{"compound": "MgV2Pd9", "space_group": "P4/mmm", "method": "r2SCAN", "formation energy [eV atom⁻¹]": -0.36}